PBE0-D3(BJ)//ωB97X-D3(BJ) gives gaseous Co(C2H5)Cl2I (remark: spin-contaminated; a ground state's spin is unsure) an energy of the quartet relative to the doublet of -19.2 kJ/mol.